Computed values

We ran r²SCAN on LaV4Fe8 (I4/mmm) and found that its (ρλ)_max (worst transport axis) is 29.4 ×10⁻¹⁶ Ω m² and its spin polarization P of the electric current is 62 %. When Ti3InAl2 (P4/mmm) is calculated with r²SCAN, the Al NQCC (absolute value) is 7.89 MHz and the max. NQR freq. (Al) is 2.37 MHz.